Simulation summary

## gas-phase silylation reaction NiCl2 + SiH4 → Ni(SiH3)Cl + HCl
ωB97X-D3(BJ) results
distance between the newly bonded Ni and Si atoms in the first product: 2.32 Å
Ni-Si Mayer BO (bond formed, product 1): 0.97
Hirshfeld atomic charge of nickel in product 1: 0.34 e
H–Cl internuclear separation for the new bond in the second-listed product: 1.28 Å
Mayer bond order (MBO) of the newly formed H–Cl bond in the second product: 0.99